Computed values

When the neutral point defect Ga_P (next to 4 Ga) in InGa2P3 (indium gallium phosphide) (space group P63mc, #186) (36 atoms per supercell, pure elements as reference) is calculated with r2SCAN+D3(BJ) (remark: doubtful: it includes the strain energy of another functional's geometry), the energy of formation is 2.61 eV.
When a (001) slab of cubic cobalt monogermanide (film thickness 7.0 Å) is calculated with r2SCAN, the vacuum work function is 4.54 eV.